First-principles data

* OH on Si-terminated tetragonal WSi<sub>2</sub>(112) with 14.5 preadsorbed O atoms per nm², 1.24 nm² of surface per periodic cell: optB88-vdW//rev-vdW-DF2 (remark: the same calculation in rev-vdW-DF2 missed its lab check on clean surfaces; the surface itself rearranges; the layer rearranges into a higher form than its reference, and a lower one may exist; the layer has a lower arrangement that the search missed; may include a further rebuilding of the surface) formation energy (against H2O(g) and H2(g)) -1.96 eV, change in adsorption energy from the clean surface (positive if weaker) -0.51 eV
* gaseous Cu(OH)(iPr-amd), name: (N,N'-diisopropylacetamidinato)(hydroxo)copper: G0W0@ωB97X-D3(BJ)//ωB97X-D3(BJ) (remark: not checked against measurements) binding energy of occupied level 43 (counted from the highest, with levels of like energy grouped) 16.4 eV, binding energy of occupied level 44 (counted from the highest, with levels of like energy grouped) 16.8 eV, binding energy of occupied level 45 (counted from the highest, with levels of like energy grouped) 16.9 eV, binding energy of occupied level 46 (counted from the highest, with levels of like energy grouped) 17.6 eV, binding energy of occupied level 47 (counted from the highest, with levels of like energy grouped) 18.9 eV, binding energy of occupied level 48 (counted from the highest, with levels of like energy grouped) 20.3 eV
* silicon nitride, N recoil, β-Si<sub>3</sub>N<sub>4</sub> structure, on a threefold axis, 3-fold coordinated by Si, 182-atom supercell at 0 K, PKA direction about 3° off a bond axis, pointing toward that neighbour, 3° from the nearest bond direction, 87° from the c axis, impact parameter 0.1 Å with the Si atom 1.7 Å ahead, single trajectory at a PKA energy of 51.4 eV: r2SCAN molecular dynamics time of the highest potential energy 61.9 fs, distance of the struck atom from its site (at the highest potential energy) 2.61 Å, closest N-N approach in the cell 1.34 Å, closest N-Si approach in the cell 0.97 Å, closest Si-Si approach in the cell 1.96 Å
* wurtzite ZnO (P63mc), Mo on Zn's site, charge +2, 2 unpaired electrons, no free-carrier scattering, 1e20 defects/cm³, averaged over directions: r2SCAN + T-matrix and Boltzmann transport (remark: this method missed its lab check on dopants that give free carriers; the defect's scattering is probably a little low; leaves out scattering by the defect's spin or reorientation; rough, as an atom is too loosely held to be harmonic; its structure depends on the supercell's size) lattice thermal conductivity at 300 K (free paths limited by boundaries to 20 nm) 8.81 W/(m K), lattice thermal conductivity at 300 K (free paths limited by boundaries to 100 nm) 15.2 W/(m K), lattice thermal conductivity at 300 K (free paths limited by boundaries to 1000 nm) 21.8 W/(m K)